Computed values

## AbA-BaB-stacked bilayer of Janus H-WSTe (S-W-Te, bottom to top) on WSe$_2$, sites lettered from the bottom, anions in capitals, strained to a common lattice
HSE06 on r2SCAN+rVV10 geometries results
remark: not checked against measurements
theoretical VBM–CBM gap: 1.08 eV

## a (110) superlattice of rock-salt MgO and BeO, 5 and 1 cation planes in turn, stress-free, space group Pm
HSE06 on r2SCAN+rVV10 geometries results
remark: not checked against measurements
theoretical VBM–CBM gap: 6.62 eV

## vacancy-compensated Y-doped Pca2₁ HfO$_2$, Y on 6.25% of cation sites and vacancies on 1.56% of O sites, (111) film at -3% biaxial strain, one quasi-random Hf30Y2O63 cell
r2SCAN results
remark: not checked against measurements
theoretical VBM–CBM gap (counting any defect levels): 3.85 eV

## wurtzite-type AlN, (0001) film at 0% biaxial strain
G0W0@r2SCAN on r2SCAN+rVV10 geometries results
remark: the same calculation in HSE06 missed its lab check
theoretical VBM–CBM gap: 6.42 eV

## rs-Al$_{0.75}$Sc$_{0.25}$N doped with 18.8 cat.% Zn and compensated by V_N on 6.25% of the N sites, stress-free, one quasi-random Al27Sc12Zn9N45 cell
HSE06 on r2SCAN+rVV10 geometries results
remark: this method missed its lab check
theoretical VBM–CBM gap (counting any defect levels): 1.98 eV

## rock salt GaN with In on 16.7% of the cation sites, stress-free, one quasi-random Ga40In8N48 cell
HSE06 on r2SCAN+rVV10 geometries results
remark: this method missed its lab check
theoretical VBM–CBM gap (counting any defect levels): 1.90 eV

## antipolar Pbca ZrO$_2$ co-doped with 6.25% Gd on the cation sublattice and 3.12% F on the anion sublattice, stress-free, one quasi-random Zr30Gd2O62F2 cell
LDA results
remark: not checked against measurements; 4f levels left out
theoretical VBM–CBM gap (counting any defect levels): 3.82 eV

## Ce-doped antipolar orthorhombic Pbca Hf$_{0.5}$Zr$_{0.5}$O$_2$ with 3.12% of the cation sites occupied by Ce, stress-free, one quasi-random Zr16Hf15CeO64 cell
r2SCAN+rVV10 results
remark: not checked against measurements
theoretical VBM–CBM gap (counting any defect levels): 2.54 eV

## antipolar Pbca HfO$_2$ co-doped with 3.12% Y and 3.12% Sc on the cation sublattice and charge-compensated by 1.56% vacancies on the O sublattice, stress-free, one quasi-random Hf30YScO63 cell
PBEsol results
remark: not checked against measurements
theoretical VBM–CBM gap (counting any defect levels): 3.61 eV

## Pca2₁ HfO$_2$ with 12.5% Y on cation sites and 6.25% F on anion sites, stress-free, one quasi-random Hf28Y4O60F4 cell
HSE06 results
remark: not checked against measurements
theoretical VBM–CBM gap (counting any defect levels): 6.07 eV

## zinc blende AlN with Zn on 4.17% of the cation sites and Ti on 4.17% of the cation sites, stress-free, one quasi-random Al44Zn2Ti2N48 cell
HSE06 on r2SCAN+rVV10 geometries results
remark: this method missed its lab check
theoretical VBM–CBM gap (counting any defect levels): 3.07 eV

## O-deficient orthorhombic Pca2_1 HfO$_2$ with uncompensated vacancies on 6.25% of the O sites, stress-free, Hf32O60 cell, lowest unconstrained path found for polarization reversal in 32 formula units
HSE06 on r2SCAN+rVV10 geometries results
theoretical VBM–CBM gap (at the transition state): 1.79 eV

## brookite TiO2 with 1 Al for Ti and 1 V for Ti in 8 formula units, lowest arrangement found, stress-free, space group P1
HSE06 on r2SCAN+rVV10 geometries results
remark: not checked against measurements; the brookite cell's phonons weren't tested
theoretical VBM–CBM gap: 3.26 eV

## polar orthorhombic (Pca21) Hf0.5Zr0.5O2 with Ho on 6.25% of the cation sites and compensating vacancies on 1.56% of the O sites, stress-free, one quasi-random Hf15Zr15Ho2O63 cell
HSE06 results
remark: not checked against measurements; 4f levels left out
theoretical VBM–CBM gap (counting any defect levels): 4.96 eV

## antipolar o-ZrO$_2$ (Pbca) with 9.38% Mg cation substitution compensated by 4.69% vacancies on the O sublattice, stress-free, one quasi-random Zr29Mg3O61 cell
r2SCAN+rVV10 results
remark: not checked against measurements
theoretical VBM–CBM gap (counting any defect levels): 4.17 eV

## antipolar orthorhombic (Pbca) Hf0.5Zr0.5O2 with Al on 6.25% of the cation sites and compensating vacancies on 1.56% of the O sites, clamped to the polar phase's (111) plane at +3% biaxial strain, in its own lowest orientation, one quasi-random Hf15Zr15Al2O63 cell
HSE06 on r2SCAN+rVV10 geometries results
remark: not checked against measurements
theoretical VBM–CBM gap (counting any defect levels): 5.41 eV